6-layer stack of BN in Ab Bc Ca Ab Ca Ab stacking, stacking listed bottom to top, anions in uppercase / HSE06 on r2SCAN+rVV10 geometries (remark: not checked against measurements) / fraction of the VBM state localized on layer 6 from the bottom 0.00 % / CBM at M vs. vacuum (top surface) -0.906 eV / CBM weight on layer 1 from the bottom 3 % / CBM weight on layer 2 from the bottom 13 % / CBM weight on layer 3 from the bottom 26 % / CBM weight on layer 4 from the bottom 43 %